Simulation summary

4H-SiC, Y substitutional on Si (Y_Si), 4H polytype, quasi-cubic (k) Si site, neutral, 1 unpaired electron | r2SCAN + T-matrix (remark: not checked against measurements; leaves out scattering by the defect's spin or reorientation; rough, as its electronic state depends on the k-points) | lowest resonant phonon-scattering frequency (sharp or broad, from the scattering phase shifts) 3.0 THz